Computed values

tetragonal LiAgSO4 in I-4
functional: r2SCAN
modulus of rigidity (G): 11.3 GPa
tensile modulus: 31.4 GPa
Poisson coefficient: 0.39
density: 3.60 g/cm3
bulk modulus (K): 49.4 GPa
elastic anisotropy (universal index): 0.31

hexagonal Pd6Ge2Sb in P-62m
functional: r2SCAN
imaginary part of the interband dielectric function at 3 eV: 11
imaginary part of the interband dielectric function at 5 eV: 7.1

C10H4N2S4 in P21/c
functional: r²SCAN with spin–orbit coupling
valence-band spin splitting: 0.00 meV
valence-band linear Rashba/Dresselhaus spin-splitting coefficient: 0.00 eV Å
energy separation of the spin-split conduction bands: 0.00 meV
spin-splitting coefficient α for conduction electrons: 0.00 eV Å

tetragonal Sr2Pd4In3Sb in P-4m2
functional: r2SCAN
principal component of the electric field gradient at the strontium site: -0.85 ×10²¹ V/m²
ηQ(Sr): 0.55
magnitude of e²qQ/h at the Sr site: 6.30 MHz
frequency of the uppermost Sr NQR line: 1.02 MHz
principal component of the electric field gradient at the antimony site: -13.4 ×10²¹ V/m²
ηQ(Sb): 0.00

monoclinic Mg2SnNb2O8 in C2/c
functional: r2SCAN
splitting of the top two valence bands: 0.11 eV

Rb3NiF7 in P4/mbm
functional: r²SCAN+U
distance between the nearest nickel and fluorine atoms: 1.78 Å
distance between the nearest rubidium and fluorine atoms: 2.78 Å

Rb3Bi5Cu2S10 in Pnnm
functional: r²SCAN shifted to the HSE06 gap with spin–orbit coupling
refractive index at 589 nm for light polarized along a: 3.57
n (E ∥ b, λ = 589 nm): 3.95
refractive index nc at 589 nm: 3.67

hexagonal Ti3Cu2In3 in P-62m
functional: r2SCAN
11 component of the elastic stiffness tensor in Voigt notation: 197 GPa
12 component of the elastic stiffness tensor in Voigt notation: 65.6 GPa
13 component of the elastic stiffness tensor in Voigt notation: 80.8 GPa
33 component of the elastic stiffness tensor in Voigt notation: 154 GPa
44 component of the elastic stiffness tensor in Voigt notation: 80.8 GPa